Computed values

crystal & space group & method & result \\
\hline
NiFeBr$_{6}$ & C2/m, #12 & DFT-HSE06 & largest unsigned sphere-projected magnetic moment among iron sites 4.02 μB; largest unsigned sphere-projected magnetic moment among nickel sites 1.42 μB; largest unsigned sphere-projected magnetic moment among bromine sites 0.20 μB \\
Ni$_{2}$PtIn & I$\bar{4}$m2, #119 & DFT-r2SCAN & minimum Ni–In interatomic distance 2.70 Å; minimum Ni–Ni interatomic distance 2.70 Å; minimum Ni–Pt interatomic distance 2.70 Å \\